Simulation summary

defect complex of an oxygen vacancy and an added sulfur atom near the a-HfO₂/a-InGaZn₄O₇ heterointerface, 0.2 Å into the amorphous HfO2 from interface 1
functional: TASK
remark: one site in one model; includes a wider rearrangement of the stack; the same calculation in HSE06 missed its lab check
Et − Ev (+4/0), a-InGaZn₄O₇: 1.39 eV

ordered Ga₀.₁₂₅Al₀.₈₇₅N (Cm), substitutional antimony on the aluminum site, an ordered alloy, on the 4b site with 4 N neighbours at a mean 1.89 Å, in the growth that favours it most, with chemical potentials relative to the elements of -0.2 eV for Sb and -2.23 eV for Al
functional: r²SCAN with HSE06 band edges
remark: not checked against measurements
defect formation energy at the valence band maximum (q = +1): 2.05 eV
defect formation energy at the valence band maximum (q = 0): 5.36 eV
defect formation energy at the valence band maximum (q = -1): 10.13 eV
defect formation energy at the valence band maximum (q = -2): 15.03 eV
defect formation energy at the valence band maximum (q = -3): 20.61 eV

polar orthorhombic (Pca21) HfO2 with uncompensated vacancies on 1.56% of the O sites, clamped to the polar phase's (001) plane at -2% biaxial strain, in its own lowest orientation, Hf32O63 cell
functional: r²SCAN+rVV10
V per cation: 33.04 Å^3
half the trace of the in-plane stress tensor (tensile positive): -0.2 GPa

O vacancy with 2 Al in place of Hf and Zr beside it near the interface of orthorhombic Hf0.5Zr0.5O2(100) on amorphous SiO2, 0.3 Å into the orthorhombic Hf0.5Zr0.5O2 from interface 1
functional: HSE06
remark: one site in one model; this method missed its lab check
isotropic hyperfine coupling constant A_iso of the 29Si nucleus with the most spin density, charge state -1: -957.1 MHz

TiCl₄ on hydroxyl-covered monoclinic ZrO₂ (1̄11) with μ1-OH, bridging OH and H₂O densities of 2.3, 2.3 and 2.3 nm⁻², respectively, coverage 0.75 per nm², intact
functional: r²SCAN+rVV10
remark: not checked against measurements; partly dissociated, with a bond stretched by over 18%; a bond of the surface opens
ΔE_ads (negative means binding): -2.41 eV

aqueous half-reaction [MoF(OH)4(H2O)]⁻ + H⁺ + e⁻ ⇌ [MoF(OH)3(H2O)2]⁻
functional: r²SCAN-D4/SMD//B3LYP-D4 with no outer waters
remark: the same calculation in ωB97M-V/SMD missed its lab check; the method's mean absolute error on like measurements is 0.26 V
standard reduction potential E° versus the standard hydrogen electrode: -0.89 V

wurtzite ZnO (P63mc), N on O's site next to interstitial H, charge +1, spin 1/2, about Cs symmetry, nucleus: Zn with 3 O at 1.89 to 1.91 Å, 1 H at 2.17 Å and 1 N at 2.30 Å, 2.3 Å from the atom with the most spin
functional: PBEsol on HSE06 geometries
remark: the isotropic part lacks core polarization
isotropic hyperfine coupling constant of ⁶⁷Zn: -20.4 MHz
axial component (A∥ − A_iso)/2 of the ⁶⁷Zn hyperfine tensor: 5.16 MHz

amorphous indium gallium zinc oxide with an atomic ratio of In:Ga:Zn = 1:1:2, Zn atom (bonded to 4 O; to 5 O without the defect; 2.27 Å from the defect) at an O vacancy (charge 0; the missing O was bonded to 1 In and 3 Zn; nearest metals In at 1.6 Å, Zn at 1.8 Å, Zn at 2.3 Å, Zn at 2.4 Å and Ga at 3.6 Å)
functional: HSE06 on r²SCAN geometries
remark: such values missed their lab check; a learned potential made the glass
C_Q(⁶⁷Zn): 23.0 MHz